First-principles data

Compound & Symmetry & System & Functional & Remark & Result \\
\hline
hexagonal ThMn$_2$Co$_3$ & P6/mmm, #191 & neutral vacant Co site, at the Co-rich extreme & r²SCAN & - & energy of formation 1.77 eV \\
SrPd2In & P63/mmc & (11-24) surface & r²SCAN & - & E$_{vac}$ − E$_F$ 3.44 eV \\
orthorhombic NiFeSiO$_4$ & Pnma, #62 & - & r2SCAN+U & - & maximum atomic magnetic moment μ$_{max}$ 3.45 Bohr magnetons; saturation magnetic polarisation J$_s$ 0.00 T; energy by which FM order is favored over the best competing order -17 meV per magnetic atom \\
monoclinic Ba$_2$ZnSi$_2$O$_7$ & C2/c, #15 & - & an optimally tuned hybrid (PBE-based, with a spin-orbit correction) & - & min. direct gap minus E$_g$ (optimally tuned hybrid DFT) 0.14 eV \\
triclinic Ba$_4$Sr$_2$Y$_3$Sb$_3$O$_{18}$ & P1, #1 & - & r²SCAN & - & ρ 6.19 g/cc; E$_{compound}$ − E$_{competing}$ phases 12 meV/atom; cohesive energy E$_c$ 5.70 eV/atom \\
monoclinic C$_6$O$_2$F$_4$ (fluoranil) & P2$_1$/c, #14 & (101)-oriented surface & r2SCAN+rVV10 & - & specific surface energy 0.14 J/m2 \\
scheelite-type erbium orthovanadate & - & - & HSE06 & 4f levels left out & calculated minimum vertical gap between the valence and conduction bands 4.27 eV; calculated electronic band gap E$_g$ with SOC included 4.26 eV \\
orthorhombic Gd$_2$MgIr$_2$ & Immm, #71 & - & r²SCAN & - & compression modulus 105 GPa \\
tetragonal CuZn$_2$AlSe$_4$ & I$\bar{4}$2m, #121 & - & a search for surface states (r2SCAN) & may differ on a face or cut of like energy & calculated extent of unoccupied surface states into the band gap 0.00 eV; calculated band gap narrowing due to occupied surface states 0.00 eV; calculated energy range of the band gap covered by surface states 0.00 eV \\
rhombohedral ErPtCu$_4$ & R3m, #160 & - & r²SCAN & 4f moments left out & magnetic moment per atom 0.00 μ_B/atom \\
cubic LaPd$_3$Se$_4$ & Pm$\bar{3}$n, #223 & - & r²SCAN & - & shear modulus G 28 GPa; tensile modulus 75 GPa \\
monoclinic GaAl$_2$P$_3$ & Cc, #9 & - & DD-r2SCANH with spin-orbit coupling & - & energy by which the lowest direct gap exceeds the band gap with the DD-r2SCANH functional 0.35 eV \\